AlBN2 (Pmc2_1), (010) face, d_slab = 15.1 Å by PBEsol => calculated direct band gap 2.258 eV
intermetallic YMnAl, (100) thin film, ~10 Å thick, indexed on the ordered crystal's axes, outermost Al replaced by Pb by r²SCAN => magnetization M 1.16 μB per atom
manganese cobalt sulfide MnCoS2 (R-3m), (11-20) face, d_slab = 5.3 Å by PBEsol => density of states within about 0.2 eV of the Fermi energy 0.725 states/eV per atom, spin polarization near the Fermi level -51.54 %, largest single-site spin moment (m_max) 3.939 Bohr magnetons
antimony orthophosphate (SbPO4) (P2_1/m), (010) face, d_slab = 10.9 Å by PBEsol => conduction band minimum below the vacuum level 3.33 eV
lithium silver copper antimonide Li4AgCuSb2 (R3m), (11-20) face, d_slab = 4.6 Å by SevenNet-l3i5 (machine-learned potential) => γ_surf 0.38 J m-2
Bi3SbS2TeSe3 (Cm) by r²SCAN+D3(BJ) => theoretical density 6.852 g/cc, mean nearest-neighbour (NN) spacing 2.826 angstrom, unit-cell parameter a 19.59 angstrom, unit-cell parameter b 4.116 angstrom, c lattice constant 7.129 angstrom, angle between the a and c axes of the conventional cell 96.86 deg
intermetallic Ag2CuAl (Cm), (010) face, d_slab = 7.4 Å by PBEsol => calculated band-gap energy 0.00 eV
Cs2FI (R-3m), (11-20) face, d_slab = 4.8 Å by PBEsol => calculated direct band gap 4.348 eV
elemental silicon (Si), (001) face, H-terminated 13.7 Å slab by HSEsol => conduction band minimum below the vacuum level 3.73 eV
ordered LiFeSTe0.75Se0.25 (P3m1) by SevenNet-0 (machine-learned potential) => formation energy per atom -0.48 eV/atom
HfO2 (P42/nmc), (100) surface, 5.3 Å film by SevenNet-l3i5 (machine-learned potential) => γ_surf 1.69 J m-2
Fe2P-type Pt2Ge, (10-10) face, d_slab = 17.7 Å by PBEsol => density of states within about 0.2 eV of the Fermi energy 0.281 states/eV per atom
Zr3GeO8 (I-42m), Sc(Zr) (4-fold site), site fraction 1/6 by PET-OMat-S (machine-learned potential) => substitution energy E_sub 2.41 eV
intermetallic TaAl12 (Im-3) by PBE => volume 17.3 A^3/atom
CrBr3, sheet by PW91 => formation energy per atom -1.00 eV/atom
TiFe (Pm-3m), (110) surface, 6.2 Å film by r²SCAN (remark: doubtful) => calculated band-gap energy 0.00 eV [experimental value: bulk TiFe (CsCl type, Pm-3m): band gap = 0 eV (a metal, no gap)]